First-principles data

| Formula | Symmetry | Theory | Remark | Total magnetic moment per atom [μ_B/atom] |
|---|---|---|---|---|
| Mg3 Rh1 Sn1 | Cmcm, orthorhombic | r²SCAN | - | 0.00 |
| Al3 Cd2 La1 | P6/mmm, hexagonal | r²SCAN | - | 0.00 |
| Al1 Mg1 O4 Sc1 | R3m, rhombohedral | HSE | - | 0.00 |
| Nd6IrO12 | R-3 | r²SCAN | 4f moments left out | 0.00 |
| O4 Sn2 Ti1 | P4<sub>2</sub>/mbc, tetragonal | r2SCANh | - | 0.00 |
| Ba2PtAl | R3m | r²SCAN | the magnetic order is undecided | 0.17 |
| Ba1 La2 O2 | I4/mmm, tetragonal | r²SCAN | - | 0.00 |
| magnesium chromate (MgCrO<sub>4</sub>) | Cmcm, orthorhombic | r2SCAN+rVV10 | - | 0.00 |